Compound & Symmetry & Case & Method & Result \\
\hline
O8 Pb1 Si1 Sn2 & No. 65 & - & r2SCAN & crystallographic density Dx 7.347 g/cm3; nearest-neighbor distance averaged over all atoms 1.922 Å; unit cell dimension a 6.551 Å; cell parameter along the b axis 6.602 Å; unit cell dimension c 6.278 Å; mean Pb-site bond distance (CN = 6) 2.149 Å \\
manganese cobalt germanide Mn2CoGe & No. 216 & uniaxial strain ε = +1.5% along [001] & r2SCAN & crystallographic density Dx 7.611 g/cm3; nearest-neighbor distance averaged over all atoms 2.577 Å; distance from manganese to the closest atom in its first coordination shell 2.577 Å; maximum first-shell bond length around manganese 2.577 Å; average strain perpendicular to the loading direction -0.750 % \\